Calculations on Ga2Al3P3As2 (Imm2) with LDA (remark: doubtful: it includes the strain energy of another functional's geometry) yield a formation energy of -0.46 eV per atom.